First-principles data

Q: What does HSE06 on r2SCAN geometries give for an O atom (bonded to 2 In and 1 Ga; 2.96 Å from the defect) at interstitial H (charge +1; as a hydroxyl; nearest metals Ga at 2.3 Å, Ga at 2.5 Å, In at 2.7 Å, In at 3.1 Å and In at 3.3 Å) in non-crystalline In-Ga oxide of metal composition In:Ga = 2:1 (remark: such values missed their lab check; a learned potential made the glass; includes a lasting rearrangement of the glass)?
A: The NQCC C_Q for ¹⁷O is 5.34 MHz.

Q: What does HSE06 on r2SCAN geometries give for an O atom (of a hydroxyl; neighbours Ga at 1.90 Å (which has 4 O), Zn at 2.10 Å (5 O); H at 0.977 Å; 0.98 Å from the defect) at interstitial H (charge -1; as a hydroxyl; nearest metals Ga at 2.3 Å, In at 2.4 Å, In at 2.6 Å, Zn at 2.7 Å and In at 2.7 Å) in amorphous In-Ga-Zn oxide (In:Ga:Zn = 4:1:1) (remark: such values missed their lab check; a learned potential made the glass; metals trap two of the electrons, and in HSE06 such forms are almost never as stable as charge +1)?
A: The NQCC C_Q for ¹⁷O is -5.96 MHz and the asymmetry parameter η of the electric field gradient tensor is 0.58.

Task: estimate the r2SCAN meta-GGA result for an O atom (of a hydroxyl; neighbours Ga at 2.02 Å (which has 5 O), Ga at 2.08 Å (4 O), Zn at 2.10 Å (5 O); H at 0.971 Å; 0.97 Å from the defect) at an O vacancy holding two H (charge +2; as one H on metal and a hydroxyl; the missing O was bonded to 1 In and 2 Ga; nearest metals Ga at 1.9 Å, Ga at 2.1 Å, In at 2.3 Å, Zn at 2.9 Å and Zn at 3.1 Å) in InGaZnO4 in the amorphous state (remark: such values missed their lab check; a learned potential made the glass; includes a lasting rearrangement of the glass).
Answer: NQCC C_Q for ¹⁷O -6.02 MHz and asymmetry parameter η of the electric field gradient tensor 0.29

Task: estimate the r2SCAN meta-GGA result for an O atom (bonded to 4 In; 3.06 Å from the defect) at an O vacancy holding two H (charge +2; as one H on metal and a hydroxyl; the missing O was bonded to 3 In; nearest metals In at 2.0 Å, In at 2.3 Å, In at 2.6 Å, In at 2.9 Å and In at 3.3 Å) in In-Ga-Zn oxide (amorphous, 5:1:6 metal atomic ratio) (remark: such values missed their lab check; a learned potential made the glass).
Answer: NQCC C_Q for ¹⁷O -1.57 MHz and asymmetry parameter η of the electric field gradient tensor 0.51

Q: What does r2SCAN meta-GGA give for an O atom (bonded to 2 Ga and 2 Zn; 3.29 Å from the defect) at interstitial H (charge -1; as a hydroxyl; nearest metals Zn at 2.5 Å, In at 2.6 Å, Ga at 2.6 Å, Zn at 2.6 Å and Zn at 2.7 Å) in In-Ga-Zn oxide (amorphous, 2:1:2 metal atomic ratio) (remark: such values missed their lab check; a learned potential made the glass; it may ionize in a larger cell; metals trap two of the electrons, and in HSE06 such forms are almost never as stable as charge +1)?
A: The NQCC C_Q for ¹⁷O is 3.97 MHz and the asymmetry parameter η of the electric field gradient tensor is 0.67.

Q: What does r2SCAN meta-GGA give for an O atom (bonded to 1 In, 1 Ga and 1 Zn at 1.82 to 2.12 Å) in In-Ga-Zn oxide (amorphous, 1:2:1 metal atomic ratio) (sample 1, generated by quenching, no defect introduced) (remark: such values missed their lab check; a learned potential made the glass)?
A: The NQCC C_Q for ¹⁷O is 4.60 MHz and the asymmetry parameter η of the electric field gradient tensor is 0.76.

Q: What does r2SCAN meta-GGA give for an O atom (bonded to 1 In and 2 Ga; 3.94 Å from the defect) at interstitial H (charge -1; as a hydroxyl; nearest metals Ga at 2.4 Å, Ga at 2.4 Å, In at 2.6 Å, In at 2.6 Å and Ga at 3.0 Å) in In-Ga-Zn oxide (amorphous, 1:3:2 metal atomic ratio) (remark: such values missed their lab check; a learned potential made the glass; it may ionize in a larger cell; metals trap two of the electrons, and in HSE06 such forms are almost never as stable as charge +1)?
A: The NQCC C_Q for ¹⁷O is 5.82 MHz and the asymmetry parameter η of the electric field gradient tensor is 0.53.

Task: estimate the HSE06 on r2SCAN geometries result for an O atom (bonded to 1 In and 3 Zn; 3.88 Å from the defect) at interstitial H (charge +1; as a hydroxyl; nearest metals Ga at 2.5 Å, Zn at 2.5 Å, Zn at 2.6 Å, Zn at 2.7 Å and In at 2.8 Å) in In-Ga-Zn oxide (amorphous, 1:1:4 metal atomic ratio) (remark: such values missed their lab check; a learned potential made the glass).
Answer: NQCC C_Q for ¹⁷O 2.99 MHz